With the study of doping limits (r²SCAN, against HSE06's band edges), we obtain for Sc3InS6 (space group R3) a n-type doping limit below the conduction-band bottom of 0.102 eV and a p-type doping limit above the valence-band top of 0.70 eV.
With r²SCAN, we obtain for a C_i center in Mg4NaP3 (space group R-3m, #166) a binding energy of one added C atom of -2.94 eV, a volume that one added C atom takes up of 13.2 Å³ and a change of the cell's net moment with one C atom added of 2 μB.
With r²SCAN, we obtain for Cr47C48Se (space group P-62m) (no spin) a volume of 8.2 Å³/atom.
Calculations on LiO6Ti3 (space group Cm, #8) with r²SCAN yield a formation energy of -3.16 eV/atom.
Calculations on a (10-13) slab of LaPd5 (space group P6/mmm, #191) with r²SCAN yield a surface energy of 1.58 J/m2.
Calculations on a (1 0 0) slab of PdSnZr (space group F-43m, #216) with r²SCAN+rVV10 yield a surface energy of 1.93 J/m2.
With r²SCAN+rVV10, we obtain for a (3 1 0) slab of F4Si (space group I-43m, #217) a surface energy of 0.12 J/m2.
With r²SCAN, we obtain for a neutral V_Sn center in BaO4Sn3 (space group P-62c, #190) a change of the net moment by a vacancy of 0.00 μB.